BN [F-43m], interstitial Fe, charge -1, 1 unpaired electron, no free-carrier scattering, 1e20 defects/cm³ / HSE06 (partly with r2SCAN force constants) + T-matrix and Boltzmann transport (remark: the same calculation in r2SCAN missed its lab check on dopants that give free carriers; the defect's scattering is probably a little low; leaves out scattering by the defect's spin or reorientation; from a small supercell, whose images affect the defect strongly) / average phonon-defect scattering rate at 3 THz due to force-constant changes only 0.70 ns⁻¹ / average phonon-defect scattering rate at 4 THz due to force-constant changes only 2.7 ns⁻¹ / average phonon-defect scattering rate at 6 THz due to force-constant changes only 58 ns⁻¹ / average phonon-defect scattering rate at 8 THz due to force-constant changes only 110 ns⁻¹ / average phonon-defect scattering rate at 12 THz due to force-constant changes only 210 ns⁻¹ / average phonon-defect scattering rate at 16 THz due to force-constant changes only 210 ns⁻¹